{"compound": "orthorhombic ordered Ba0.75Ca0.25", "space_group": "Cmmm", "method": "PET-OMat-S (machine-learned potential)", "volume [Å³/atom]": 58.0}
{"compound": "rhombohedral Zn2Pb3Te5", "space_group": "R3m", "method": "HSE06 hybrid DFT", "calculated band gap [eV]": 1.37}
{"compound": "monoclinic AuAgBr3Cl", "space_group": "Cc", "method": "PBEsol+D3", "remark": "doubtful: it includes the strain energy of another functional's geometry", "energy of mixing from AgAuCl4 and AgAuBr4 in the C2/c structure [meV/atom]": 6.024}
{"compound": "La2InSi2", "space_group": "Immm", "method": "PET-OMAD-S (machine-learned potential)", "volume [Å³/atom]": 24.0}